First-principles data

With r2SCAN meta-GGA, we obtain for an O atom (bonded to 2 In and 1 Zn; 3.61 Å from the defect) at an O vacancy holding one H (charge -1; as H on metal; the missing O was bonded to 3 In and 1 Ga; nearest metals In at 2.1 Å, In at 2.3 Å, Ga at 2.4 Å, In at 2.6 Å and Ga at 3.7 Å) in amorphous InGaZnO4 (remark: such values missed their lab check; a learned potential made the glass; metals trap two of the electrons, and in HSE06 such forms are almost never as stable as charge +1) a ¹⁷O NMR quadrupolar coupling parameter C_Q of 3.88 MHz and an electric-field-gradient (EFG) asymmetry η of 0.70.

Calculations on SiCl2(OH)-Cl + H3O⁺(aq) (acid hydrolysis, Si–Cl cleavage) (plus 3 explicit H2O, etchant conc. 1 M, proceeding associatively) with LC-ωPBE-D3(BJ)/SMD//B3LYP-D4 (remark: this method missed its lab check; in ωB97M-V/SMD it lies below a neighboring minimum, so is no barrier from that side; probably too high, as the hydronium must stay beside the bond) yield a Gibbs free energy of the second transition state (H transfer) relative to the separated reactants at 25 °C of 67.0 kJ mol⁻¹.

Calculations on CH3CH2O/Ru(0001) with 1.9 EtCp nm⁻² preadsorbed (surface cell area 1.59 nm²) with rev-vdW-DF2 (remark: this method missed its lab check on clean surfaces) yield an energy of formation from CH4(g), H2O(g) and H2(g) of 0.87 eV.

Calculations on the gas-phase reaction Nb(N(CH3)2)5 → NbH(N(CH3)2)4 + CH3NCH2 with PBE0-D3(BJ) (remark: not checked against measurements) yield a reaction enthalpy ΔrH at T = 298 K of 158.4 kJ mol⁻¹ and a reaction entropy at 298 K and 1 bar of 204 J/(mol K).

Calculations on the reaction Ru(tmm)(CO)3 → Ru(tmm)(CO)2* + CO* (Ru(tmm)(CO)3 = tricarbonyl(trimethylenemethane)ruthenium) at a full inhibitor layer of bis(dimethylamino)dimethylsilane (bound by SiMe2(NMe2)2 → SiC4H12N* + C2H6N*; 1.1 per nm²) on clean (100)-oriented TiN surface (supercell area 1.78 nm², p_gas = 10 Pa) with transition-state theory on r2SCAN+rVV10 (remark: not checked against measurements; its electronic state is in doubt; no saddle was found; the product can fall back, so it assumes a further step that takes 1 s; the products lie above the transition state; with estimated vibrations) yield a log10 of the site-normalized net reaction rate in s⁻¹ at 150 °C, with competing channels neglected of -16.7, a log10 of the site-normalized net reaction rate in s⁻¹ at 250 °C, with competing channels neglected of -16.1 and a log10 of the site-normalized net reaction rate in s⁻¹ at 350 °C, with competing channels neglected of -15.7.

Calculations on the band of the N-H stretch of weakly hydrogen-bonded NH bonded to two Si (one mode per cell) at the reacting site before the step N-HfCl3* + NH3 → N-HfCl2(NH2)* + HCl (earlier: HfCl4 binds at N-H and loses Cl as HCl) on β-Si3N4(0001) with 6.0 NH2 and 6.0 NH per nm² (1.5 nm² cell) with r2SCAN+rVV10 (remark: not checked against measurements) yield an infrared intensity per cell for polarization perpendicular to the surface of 12 km/mol.

With transition-state theory on rev-vdW-DF2//r2SCAN+rVV10, we obtain for the reaction MoOCl4 → MoOCl3* + Cl* at a full inhibitor layer of butanal (bound by butanal → C4H7O* + ½ H2; 5.9 per nm²) on Mo (110), bare (supercell area 1.54 nm², p_gas = 10 Pa) (remark: not checked against measurements; an unconfirmed saddle; each molecule is taken to wait as the bound ion; the adsorbed precursor is ionized, so this holds only at about one per cell; the inhibitors move aside, over an unknown barrier; the product can fall back, so it assumes a further step that takes 1 s; with estimated vibrations) a log10 of the site-normalized net reaction rate in s⁻¹ at 250 °C, with competing channels neglected of -10.0, a log10 of the site-normalized net reaction rate in s⁻¹ at 400 °C, with competing channels neglected of -9.2 and a log10 of the site-normalized net reaction rate in s⁻¹ at 550 °C, with competing channels neglected of -10.0.

Calculations on ZrO2 (polar orthorhombic Pca2₁) doped with Er on 12.5% of the cation sublattice and charge-balanced by vacancies on 3.12% of O sites (fully relaxed, single Zr28Er4O62 SQS) with r2SCAN meta-GGA (remark: not checked against measurements; a more distorted form of the stress-free polar phase is lower) yield a bulk modulus K (VRH) of 202 GPa and a polycrystalline shear modulus in the Hill approximation of 90 GPa.